Within DFT (PBEsol), Sc2LiGa3 in P3m1 is found to have a lowest zone-center optical phonon frequency (negative if imaginary) of 120.8 cm^-1.
Rb2SrSnS4 in I-42m was studied in r2SCAN+D3(BJ), where its lowest zone-center optical phonon frequency (negative if imaginary) equals 62.20 cm^-1, its average high-frequency dielectric constant equals 4.116, its orientationally averaged refractive index in the long-wavelength limit equals 2.029 and its optical anisotropy Δn (n_e − n_o) equals 0.076.